Calculated properties

Compound & Symmetry & System & Theory & Remark & Result \\
\hline
orthorhombic ordered Cd$_{0.75}$Hg$_{0.25}$S & Amm2 & - & DFT-HSE06 & - & longest Hg bond length in the first coordination shell 2.622 angstrom \\
monoclinic Pb$_{2}$ZnHgTe$_{4}$ & P2/m & under 1.5 GPa & DFT-r2SCAN & - & longest Hg bond length in the first coordination shell 3.045 angstrom; ΔV/V -2.923 % \\
orthorhombic Ag$_{2}$HgGeSe$_{4}$ & Pmn2$_{1}$ & +1% (001) biaxial strain & DFT-r2SCAN & - & longest Hg bond length in the first coordination shell 2.741 angstrom; strain perpendicular to the (001) plane -0.842 % \\
monoclinic Hg$_{3}$BiI$_{3}$ & Pm & -4.5% [010] uniaxial strain & DFT-r2SCAN & doubtful: two programs disagree under PBEsol & longest Hg bond length in the first coordination shell 3.232 angstrom \\
orthorhombic Sr$_{2}$HgAsSb & Cmc2$_{1}$ & +1% (001) biaxial strain & DFT-HSE06 & - & longest Hg bond length in the first coordination shell 3.026 angstrom; strain perpendicular to the (001) plane -0.799 % \\
orthorhombic CdHgSeTe & Pmm2 & +2% (010) biaxial strain & DFT-r2SCAN & - & longest Hg bond length in the first coordination shell 2.833 angstrom; strain perpendicular to the (010) plane -1.803 % \\
monoclinic Zn$_{3}$CdHgSeTe$_{4}$ & Pm & +3% [010] uniaxial strain & DFT-r2SCAN & - & longest Hg bond length in the first coordination shell 2.816 angstrom; average lateral strain -0.943 % \\
HgGaCl4 & P-1 & -2.4% uniaxial strain along [100] & HSE06+D3 & - & longest Hg bond length in the first coordination shell 2.574 angstrom; average lateral strain 0.436 % \\
orthorhombic AgCuHgGeSe$_{4}$ & Ama2 & +2.4% [100] uniaxial strain & DFT-r2SCAN & - & longest Hg bond length in the first coordination shell 2.723 angstrom; average lateral strain -1.124 % \\
monoclinic HgN$_{3}$ & P2$_{1}$/c & under 1 GPa & HSE06+D3 & - & longest Hg bond length in the first coordination shell 2.172 angstrom; ΔV/V -4.779 % \\
triclinic ordered HgTe$_{0.5}$S$_{0.5}$ & P1 & +2.4% [100] uniaxial strain & DFT-PBEsol & - & longest Hg bond length in the first coordination shell 3.166 angstrom; average lateral strain -0.567 % \\
montroydite (HgO) & - & -1.6% (010) biaxial strain & HSE06+D3 & - & longest Hg bond length in the first coordination shell 2.030 angstrom; strain perpendicular to the (010) plane 1.690 % \\